Calculated properties

Crystal  System  Functional  Remark  Result
the reaction SiF4* → SiF3* + F* on Mo(110)  -  harmonic transition-state theory on r2SCAN+rVV10//rev-vdW-DF2  the same calculation in rev-vdW-DF2 missed its lab check on barriers; the saddle is mainly another motion than the bond's breaking  log10 of the forward rate constant in s⁻¹ (200 °C) 11.2; log10 of the forward rate constant in s⁻¹ (300 °C) 11.3; log10 of the forward rate constant in s⁻¹ (400 °C) 11.4; log10 of the backward rate constant in s⁻¹ (300 °C, per site at unit coverages) 2.5; log10 of the reaction probability per collision from the gas (300 °C) -0.9
scission of surface-bound Si(CH3)(CHCH2) into surface-bound SiCHCH2 and CH3 on the Al termination of θ-CuAl2(001)  -  harmonic transition-state theory on r2SCAN+rVV10//rev-vdW-DF2  the same calculation in rev-vdW-DF2 missed its lab check on barriers  log10 of the forward rate constant in s⁻¹ (200 °C) 0.2; log10 of the forward rate constant in s⁻¹ (300 °C) 2.4; log10 of the forward rate constant in s⁻¹ (400 °C) 3.9; log10 of the backward rate constant in s⁻¹ (300 °C, per site at unit coverages) 6.3
dissociation of adsorbed CH3OH into adsorbed CH2OH and H on Ru(0001) at an EtCp precoverage of 1.3 nm⁻²  1.59 nm² cell  harmonic transition-state theory on optB88-vdW//rev-vdW-DF2  the same calculation in rev-vdW-DF2 missed its lab check on clean surfaces' barriers  log10 of the forward rate constant in s⁻¹ (200 °C) 4.4; log10 of the forward rate constant in s⁻¹ (300 °C) 5.7; log10 of the forward rate constant in s⁻¹ (400 °C) 6.6; log10 of the backward rate constant in s⁻¹ (300 °C, per site at unit coverages) 5.2
reaction CH3NH* → CH3* + NH* on Si-terminated MnP-type RhSi(011) (axes b < a < c)  -  harmonic transition-state theory on optB88-vdW//rev-vdW-DF2  the same calculation in rev-vdW-DF2 missed its lab check on barriers  log10 of the forward rate constant in s⁻¹ (200 °C) -16.1; log10 of the forward rate constant in s⁻¹ (300 °C) -11.1; log10 of the forward rate constant in s⁻¹ (400 °C) -7.6; log10 of the backward rate constant in s⁻¹ (300 °C, per site at unit coverages) -7.3
HCOO(a) → CO2(a) + H(a) on the Rh(111) surface with a preadsorbed fluorine density of 11.9 atoms/nm²  1.01 nm² cell  harmonic transition-state theory on rev-vdW-DF2  this method missed its lab check on clean surfaces' barriers; the barrier may be too high, as the path starts above the reactants' lowest state; the saddle is mainly another motion than the bond's breaking  log10 of the forward rate constant in s⁻¹ (200 °C) 2.8; log10 of the forward rate constant in s⁻¹ (300 °C) 4.6; log10 of the forward rate constant in s⁻¹ (400 °C) 5.9; log10 of the backward rate constant in s⁻¹ (300 °C, per site at unit coverages) -2.0
the reaction CH3CHCH2* → CH3CHCH* + H* on Al-terminated Al3Ti(110)  -  harmonic transition-state theory on optB88-vdW//rev-vdW-DF2  the same calculation in rev-vdW-DF2 missed its lab check on barriers  log10 of the forward rate constant in s⁻¹ (200 °C) 5.3; log10 of the forward rate constant in s⁻¹ (300 °C) 6.7; log10 of the forward rate constant in s⁻¹ (400 °C) 7.7; log10 of the backward rate constant in s⁻¹ (300 °C, per site at unit coverages) 6.3; log10 of the reaction probability per collision from the gas (300 °C) -7.1
N(CH3)2* → CH3NCH2* + H* on the Si-terminated tetragonal MoSi2(112) surface  -  harmonic transition-state theory on optB88-vdW//rev-vdW-DF2  the same calculation in rev-vdW-DF2 missed its lab check on barriers  log10 of the forward rate constant in s⁻¹ (200 °C) 1.2; log10 of the forward rate constant in s⁻¹ (300 °C) 3.1; log10 of the forward rate constant in s⁻¹ (400 °C) 4.5; log10 of the backward rate constant in s⁻¹ (300 °C, per site at unit coverages) 6.2
reaction HMe-amd* → Me-amd* + H* on Al-terminated RuAl(100)  HMe-amd: N,N'-dimethylacetamidine, Me-amd: N,N'-dimethylacetamidinate  harmonic transition-state theory on rev-vdW-DF2  this method missed its lab check on barriers  log10 of the forward rate constant in s⁻¹ (200 °C) 6.3; log10 of the forward rate constant in s⁻¹ (300 °C) 7.7; log10 of the forward rate constant in s⁻¹ (400 °C) 8.7; log10 of the backward rate constant in s⁻¹ (300 °C, per site at unit coverages) -0.6; log10 of the reaction probability per collision from the gas (300 °C) 0.0
Al(CH3)F2(ads) → AlF2(ads) + CH3(ads) on W(110)  -  harmonic transition-state theory on r2SCAN+rVV10//rev-vdW-DF2  the same calculation in rev-vdW-DF2 missed its lab check on barriers; no saddle, as the path falls straight to the products  log10 of the forward rate constant in s⁻¹ (200 °C) 13.0; log10 of the forward rate constant in s⁻¹ (300 °C) 13.1; log10 of the forward rate constant in s⁻¹ (400 °C) 13.1; log10 of the backward rate constant in s⁻¹ (300 °C, per site at unit coverages) 9.0; log10 of the reaction probability per collision from the gas (300 °C) 0.0
the reaction CH2N* → CH2* + N* on Al/Ir-terminated IrAl(110)  -  harmonic transition-state theory on optB88-vdW//rev-vdW-DF2  the same calculation in rev-vdW-DF2 missed its lab check on barriers  log10 of the forward rate constant in s⁻¹ (200 °C) -7.2; log10 of the forward rate constant in s⁻¹ (300 °C) -3.6; log10 of the forward rate constant in s⁻¹ (400 °C) -1.1; log10 of the backward rate constant in s⁻¹ (300 °C, per site at unit coverages) 2.4
TiNI(a) → TiI(a) + N(a) step on the TiN(100) slab with a terminating layer of N and Ti atoms  -  harmonic transition-state theory on r2SCAN+rVV10//rev-vdW-DF2  the same calculation in rev-vdW-DF2 missed its lab check on barriers  log10 of the forward rate constant in s⁻¹ (200 °C) -22.9; log10 of the forward rate constant in s⁻¹ (300 °C) -16.8; log10 of the forward rate constant in s⁻¹ (400 °C) -12.5; log10 of the backward rate constant in s⁻¹ (300 °C, per site at unit coverages) 10.7
the reaction CH2CO* → CH2C* + O* on Ir(211)  -  harmonic transition-state theory on r2SCAN+rVV10//rev-vdW-DF2  the same calculation in rev-vdW-DF2 missed its lab check on barriers  log10 of the forward rate constant in s⁻¹ (200 °C) 7.3; log10 of the forward rate constant in s⁻¹ (300 °C) 8.0; log10 of the forward rate constant in s⁻¹ (400 °C) 8.5; log10 of the backward rate constant in s⁻¹ (300 °C, per site at unit coverages) 3.3; log10 of the reaction probability per collision from the gas (300 °C) 0.0
CHNH* → CH* + NH* on Al/Co-terminated CoAl(110)  -  harmonic transition-state theory on r2SCAN+rVV10//rev-vdW-DF2  the same calculation in rev-vdW-DF2 missed its lab check on barriers; the slab's lower magnetic state isn't used  log10 of the forward rate constant in s⁻¹ (200 °C) 3.9; log10 of the forward rate constant in s⁻¹ (300 °C) 5.5; log10 of the forward rate constant in s⁻¹ (400 °C) 6.7; log10 of the backward rate constant in s⁻¹ (300 °C, per site at unit coverages) 2.1
dissociation of adsorbed SiH3Cl into adsorbed SiH3 and Cl on the Si-terminated (111) surface of C54-phase TiSi2 with 8.8 preadsorbed Si atoms per nm²  1.36 nm² cell  harmonic transition-state theory on optB88-vdW//rev-vdW-DF2  the same calculation in rev-vdW-DF2 missed its lab check on clean surfaces' barriers  log10 of the forward rate constant in s⁻¹ (200 °C) 4.2; log10 of the forward rate constant in s⁻¹ (300 °C) 5.4; log10 of the forward rate constant in s⁻¹ (400 °C) 6.3; log10 of the backward rate constant in s⁻¹ (300 °C, per site at unit coverages) 2.2; log10 of the reaction probability per collision from the gas (300 °C) -6.3
SiBr3N(CH3)2* → SiBr2N(CH3)2* + Br* on the Si-terminated TaSi2(10-12) surface  -  harmonic transition-state theory on RPBE//rev-vdW-DF2  the reactant is unbound in this method, so this means little  log10 of the forward rate constant in s⁻¹ (200 °C) 4.5; log10 of the forward rate constant in s⁻¹ (300 °C) 5.8; log10 of the forward rate constant in s⁻¹ (400 °C) 6.8
step in which adsorbed MoOCl4 and adsorbed SiH3 react to give adsorbed MoOCl3 and adsorbed SiH3Cl on Si-terminated Mo3Si(110)  -  harmonic transition-state theory on rev-vdW-DF2  this method missed its lab check on barriers; further bonds break past the saddle  log10 of the forward rate constant in s⁻¹ (200 °C, per site at unit coverages) 5.5; log10 of the forward rate constant in s⁻¹ (300 °C, per site at unit coverages) 6.9; log10 of the forward rate constant in s⁻¹ (400 °C, per site at unit coverages) 7.8; log10 of the backward rate constant in s⁻¹ (300 °C, per site at unit coverages) 2.6